Simulation summary

alpha-B2O3 (No. 152), initial structure: P3121
functional: DFT (PBEsol)
static permittivity: 5.6
measured: B2O3 (amorphous): static permittivity 3.2 (trace sodium oxide impurity)

InAlPAs (Pmm2), at 3 GPa
functional: DFT (PBEsol)
longest distance from P to its first shell of neighbours: 2.511 Å
change in volume: -3.863 %

CS2 (P42/mnm), at 4 GPa
functional: HISS
calculated band gap: 3.21 eV

Mn2VGe (No. 123), ε_biax = +1.2% in the (100) plane
functional: DFT-LDA
density of states within about 0.2 eV of the Fermi level: 0.863 states/eV per atom
mean Fermi velocity: 2.247 10⁵ m/s
spin polarisation near the Fermi level: -54.35 %
largest spin moment on one atom: 0.566 μB

AlAg3S4 (No. 121)
functional: r2SCAN meta-GGA
volume: 22.0 Å³/atom

NiIr7Ge4 (No. 12)
functional: DFT (PBEsol)
mean distance from the Ir site to its first shell of neighbours: 2.789 Å

Ag4Pd2Ti (No. 12), pressure: 10 GPa
functional: WC
density of states within about 0.2 eV of the Fermi level: 0.463 states/eV per atom

Ta2W3 (I4/mmm)
functional: HSEsol
volume: 16.3 Å³/atom

CuNa5O2Te (No. 123), under +1.2% shear between [100] and [001]
functional: HSE06 hybrid DFT
mean electron mass: 0.53 m_e

Co3FeTi12 (No. 12), ε_biax = -2% in the (001) plane
functional: PET-OMat-S (machine-learned potential)
volume: 14.6 Å³/atom

n-butane (C4H10), ε_biax = -2.4% in the (001) plane
functional: HSE06+D3
remark: doubtful: two programs disagree under rVV10
hole mass (harmonic mean over directions): 2.939 m_e

AgMg2CaSi (No. 107), with the lattice vectors of BaMg2AgSi
functional: r2SCAN meta-GGA
calculated band gap: 0.00 eV

Cd4CaBaAs4 (No. 65)
functional: CAM-B3LYP
calculated band gap: 2.25 eV

Cu6WTi2 (No. 191), pressure: 4.5 GPa
functional: DFT (PBEsol)
volume: 12.5 Å³/atom

In2NaBr3 (No. 71), Immm-ordered
functional: SCAN
calculated band gap: 2.03 eV

RhTiCaP2 (No. 119)
functional: MACE-MPA-0 (machine-learned potential)
shear modulus (Hill average): 46.44 GPa
Young's modulus (Hill average): 117.0 GPa
elastic constant C11: 157.0 GPa
elastic constant C12: 49.54 GPa
elastic constant C13: 53.45 GPa
elastic constant C33: 111.5 GPa

PbGe2SSe2 (P3m1)
functional: DFT (PBEsol)
energy of formation: -0.33 eV/atom

Zn4Hg3CdSe8 (No. 156)
functional: vdW-DF3-opt1
remark: doubtful: it includes the strain energy of another functional's geometry
energy of formation: -0.46 eV/atom

Pd2Ni3In3 (P-62m)
functional: vdW-DF-C09
density of states within about 0.2 eV of the Fermi level: 0.492 states/eV per atom

La3MgO (No. 221), uniaxial strain ε = -1% along [001]
functional: MACE-MPA-0 (machine-learned potential)
volume: 26.4 Å³/atom

alpha-AgSbS2 (C2/c), -1.2% biaxial strain in the (100) plane
functional: r²SCAN+rVV10
calculated band gap: 1.55 eV
measured: unstrained AgSbS2 (miargyrite, C2/c): band gap 1.7 eV

In3Ga5N7Sb (Pm)
functional: PBEsol+D3(BJ)
density of states within about 0.4 eV of the Fermi level: 0.103 states/eV per atom

CuNi2Co7 (No. 156), pressure: 8 GPa
functional: DFT (PBEsol)
lattice constant a: 2.429 Å
lattice constant c: 19.78 Å
density: 9.748 g/cm³
mean distance to the nearest neighbour: 2.397 Å
shortest distance from Cu to its first shell of neighbours: 2.429 Å
longest distance from Cu to its first shell of neighbours: 2.496 Å

PtZrS4 (No. 13)
functional: r²SCAN+D3(BJ)
volume: 21.3 Å³/atom